Calculated properties

When the gas-phase protolysis TaCl5 + HBr → TaBrCl4 + HCl is calculated with ωB97X-D3(BJ), the new Ta–Br bond length in the first product is 2.42 Å, the Mayer bond order of the new Ta-Br bond in the first product is 1.22, the Hirshfeld charge of Ta in the first product is 0.58 e, the newly formed H–Cl bond distance in product 2 is 1.28 Å and the Mayer bond order (MBO) of the newly formed H–Cl bond in the second product is 0.99.